{"formula": "Co1 Cu49 Ge6", "sg": "Pmm2", "xc": "r2SCAN", "density [g cm⁻³]": 9.08, "cohesion energy [eV per atom]": 3.89, "total DOS at the Fermi energy [per eV per atom]": 0.299}
{"formula": "NaTa2Si4N8", "sg": "Pnnm", "xc": "r2SCAN", "density [g cm⁻³]": 6.06, "decomposition energy (negative if stable) [meV/atom]": 87, "cohesion energy [eV per atom]": 6.12, "total DOS at the Fermi energy [per eV per atom]": 0.13}
{"formula": "BeTe", "sg": "F-43m", "xc": "r2SCAN+rVV10", "density [g cm⁻³]": 5.06, "decomposition energy (negative if stable) [meV/atom]": -461, "cohesion energy [eV per atom]": 3.66, "expt.": "density = 5.1 g/cm³ (zincblende), cohesive energy = 661 kJ/mol (heats of formation)"}
{"formula": "ordered Ga0.5Al0.5Sb0.5As0.5", "sg": "R3m", "xc": "r2SCAN+rVV10", "density [g cm⁻³]": 4.72, "decomposition energy (negative if stable) [meV/atom]": 104, "cohesion energy [eV per atom]": 3.46}
{"formula": "Cs1 Sb1 Se2", "sg": "P-1", "case": "without spin polarization", "xc": "r2SCAN", "density [g cm⁻³]": 4.15, "cohesion energy [eV per atom]": 2.90, "expt.": "Cs1 Sb1 Se2 (P21/c): density = 4.92 g/cm³ (direct density measurement)"}
{"formula": "BaLa2AlO4N", "sg": "I4/mcm", "xc": "r2SCAN", "density [g cm⁻³]": 6.25, "decomposition energy (negative if stable) [meV/atom]": 91, "cohesion energy [eV per atom]": 6.23}
{"formula": "HgCd3Se8", "sg": "R-3", "xc": "r2SCAN+rVV10", "density [g cm⁻³]": 6.58, "decomposition energy (negative if stable) [meV/atom]": 40, "cohesion energy [eV per atom]": 2.56}
{"formula": "Si3 Tc5", "sg": "I4/mcm", "xc": "r2SCAN", "density [g cm⁻³]": 8.97, "decomposition energy (negative if stable) [meV/atom]": 24, "cohesion energy [eV per atom]": 6.09, "total DOS at the Fermi energy [per eV per atom]": 0.82, "expt.": "Si3 Tc5 (phase not stated): density = 8.968 g/cm³ (X-ray)"}